DFT results

Ba3SnO4 [Pmn21, #31] was studied in the study of doping limits (r2SCAN, against HSE06's band edges), where its p-type doping limit above the valence-band top equals 0.82 eV.
A (210)-oriented surface of cubic Laves phase HfNi2 (no spin) was studied in PBEsol, where its surface energy equals 2.47 J/m².
A (001)-oriented surface of Sc2SbO [Pmmn, #59] was studied in r2SCAN, where its surface energy equals 0.68 J/m².
Within r2SCAN, a (11-21)-oriented surface of CaNi3Al2 [P6/mmm, #191] (no spin) is found to have a work function of 4.01 eV.